First-principles data

Pt3Si (10-1) (C2/m) deposited on CuBSe2 (101) (I-42d)
functional: r²SCAN+rVV10
shortest interatomic distance across the interface: 2.28 Å
interface dipole barrier: 0.529 eV

BP (110) (F-43m) covered by CoSi (110) (P213)
functional: r²SCAN+rVV10 with HSE06 band edges
remark: this method failed a lab check: a barrier's change between two metals on one substrate
φ_Bn: 1.35 eV
φ_Bp: 0.605 eV

InTaO4 (010) (P2/c) deposited on Sr2Ge (100) (Pnma)
functional: r²SCAN+rVV10
separation work: 1.61 J/m²
shortest interatomic distance across the interface: 2.37 Å
interface dipole barrier: 1.69 eV

MgF2 (100)/Ru (0001) interface
functional: r²SCAN+rVV10
interfacial separation: 2.37 Å

Fm-3m Cu(100) on P42/mnm NiF2(100)
functional: r²SCAN+rVV10
remark: this method failed a lab check: work of separation
separation work: 0.822 J/m²

F-43m GaAs(110) on Cmcm Sr2Ta2O7(010), fit 2
functional: r²SCAN+rVV10
separation work: 0.293 J/m²
shortest interatomic distance across the interface: 3.13 Å
interface dipole barrier: -0.272 eV

vertical WS2/MoSTe heterostructure of monolayers
functional: r²SCAN+rVV10 with HSE06 band edges
conduction band discontinuity ΔE_c (positive if higher in WS2): -0.486 eV

GaN–amorphous HfSiO4 interface
functional: dielectric-dependent PBE0
remark: a learned potential made the glass
calculated band gap of the dielectric: 7.56 eV

RbYS2 (0001) (R-3m) deposited on Cs2ZrCl6 (110) (Fm-3m), coincidence cell 2
functional: r²SCAN+rVV10
separation work: 0.158 J/m²
shortest interatomic distance across the interface: 3.24 Å
interface dipole barrier: -1.44 eV

BaO (100) (Fm-3m) deposited on GaSb (100) (F-43m)
functional: r²SCAN+rVV10
separation work: 0.841 J/m²
shortest interatomic distance across the interface: 1.89 Å
interface dipole barrier: -3.21 eV

Ti4GeSi7 (I212121)
functional: DFT-r2SCAN
r2SCAN work of adhesion to Ru(0001): 4.95 J/m²
r2SCAN wetting ratio with Ru(0001): 0.88

VC (110)/Pb (001) interface
functional: r²SCAN+rVV10
interfacial separation: 2.19 Å

TiGa3 (001) (I4/mmm) deposited on Al (100) (Fm-3m)
functional: r²SCAN+rVV10
separation work: 2.93 J/m²
shortest interatomic distance across the interface: 2.59 Å
Φ(TiGa3) − Φ(Al): -0.0645 eV

vertical WS2/Bi2Te3 heterostructure of monolayers
functional: HSE06 with r²SCAN's spin-orbit shift
calculated E_g(WS2): 2.04 eV

Pna21 ZnCl2(010) on Fd-3m Ge(100)
functional: r²SCAN+rVV10
separation work: 0.837 J/m²
shortest interatomic distance across the interface: 2.20 Å
interface dipole barrier: 0.900 eV

vertical In2Se3-oct/PbFI heterostructure of monolayers
functional: r²SCAN+rVV10
E_bind: 10.9 meV/Å²
interlayer spacing: 3.62 Å
interfacial dipole step ΔV: 0.154 eV

1L GeSe/As (0001) interface
functional: r²SCAN+rVV10 with HSE06 band edges
remark: this method failed a lab check: a barrier's change between two contacts, against spectra
φ_Bn: 1.18 eV
φ_Bp: 0.688 eV

InxGa1−xAs (x = 0.75)/InxAl1−xAs (x = 0.75) interface grown on In0.75Al0.25As(001)
functional: HSE06 with spin–orbit coupling
conduction band discontinuity ΔE_c (positive if higher in In0.75Al0.25As): 0.312 eV
valence band discontinuity ΔE_v (positive if higher in In0.75Ga0.25As): 0.123 eV
calculated E_g(In0.75Ga0.25As): 0.415 eV
calculated E_g(In0.75Al0.25As): 0.851 eV

I41/a BaWO4(101) on P2/c InNbO4(010)
functional: r²SCAN+rVV10 with HSE06 band edges
valence band discontinuity ΔE_v (positive if higher in BaWO4): -0.415 eV
conduction band discontinuity ΔE_c (positive if higher in BaWO4): 0.932 eV

CuScO2 (11-22) (P63/mmc) on Sr2In2O5 (100) (Ima2)
functional: r²SCAN+rVV10 with HSE06 band edges
valence band discontinuity ΔE_v (positive if higher in CuScO2): 0.297 eV
conduction band discontinuity ΔE_c (positive if higher in CuScO2): 1.65 eV

monolayer BiOBr on TaN(110)
functional: r²SCAN+rVV10
remark: the sheet didn't stay whole
unrelaxed separation energy per unit area: 2.71 J/m²
interfacial spacing: 2.49 Å
work function Φ of the contact: 4.36 eV
E_vac(with sheet) − E_vac(without sheet): 0.681 eV

RbF (100) (Fm-3m) on PbTiO3 (100) (Pm-3m)
functional: r²SCAN+rVV10 with HSE06 band edges
valence band discontinuity ΔE_v (positive if higher in RbF): -3.43 eV
conduction band discontinuity ΔE_c (positive if higher in RbF): 1.61 eV

ZnGeP2 (110) (I-42d) covered by TaAs2 (100) (C2/m)
functional: r²SCAN+rVV10 with HSE06 band edges
remark: this method failed a lab check: a barrier's change between two metals on one substrate
φ_Bn: 0.945 eV
φ_Bp: 0.923 eV

Ta2Ni (211) (I4/mcm) deposited on TiC (100) (Fm-3m)
functional: r²SCAN+rVV10
separation work: 3.77 J/m²
shortest interatomic distance across the interface: 1.92 Å
Φ(Ta2Ni) − Φ(TiC): -0.102 eV

Ti (10-10) (P63/mmc) deposited on GdNbO4 (010) (C2/c)
functional: r²SCAN+rVV10
shortest interatomic distance across the interface: 1.96 Å
interface dipole barrier: -0.0385 eV

Hf-terminated SrHfO3 (101)/Ba (110) interface
functional: r²SCAN+rVV10
remark: this method failed a lab check: a work of adhesion's change between two substrates
ideal work of separation (W_sep): 1.56 J/m²
adhesion energy W_ad (capped at twice the metal's surface energy): 0.798 J/m²
equilibrium contact angle: 0 deg

Sb (0001) (R-3m) deposited on Pt (111) (Fm-3m)
functional: r²SCAN+rVV10
separation work: 2.20 J/m²
shortest interatomic distance across the interface: 2.52 Å
Φ(Sb) − Φ(Pt): -1.74 eV

Nb3Mg/amorphous SiO2 stack
functional: DFT-r2SCAN
remark: a learned potential made the glass
WF_eff: 3.33 eV
vacuum work function of the electrode cleaved from the insulator: 3.37 eV
unrelaxed interfacial separation energy per unit area: 1.58 J/m²

chalcopyrite CdSiAs2
functional: r²SCAN+rVV10
mass per unit volume: 5.09 g cm⁻³
energy relative to the most stable decomposition products: -49 meV/atom
cohesive energy (E_coh): 3.26 eV per atom
observed: density 5.117 g/cm³ (chalcopyrite, X-ray)

SrMoO4 (112) (I41/a) on La2O3 (0001) (P-3m1)
functional: r²SCAN+rVV10 with HSE06 band edges
valence band discontinuity ΔE_v (positive if higher in SrMoO4): -1.46 eV
conduction band discontinuity ΔE_c (positive if higher in SrMoO4): -1.55 eV

GaAs/In0.25Al0.5625Ga0.1875As interface grown on GaAs(001)
functional: HSE06 with spin–orbit coupling
conduction band discontinuity ΔE_c (positive if higher in In0.25Al0.5625Ga0.1875As): 0.263 eV
valence band discontinuity ΔE_v (positive if higher in GaAs): 0.211 eV
calculated E_g(GaAs): 1.30 eV
calculated E_g(In0.25Al0.5625Ga0.1875As): 1.78 eV

Mg3P2O8 (011) (P21/c) on SrZnO2 (100) (Pnma)
functional: r²SCAN+rVV10 with HSE06 band edges
valence band discontinuity ΔE_v (positive if higher in Mg3P2O8): -2.12 eV
conduction band discontinuity ΔE_c (positive if higher in Mg3P2O8): 1.27 eV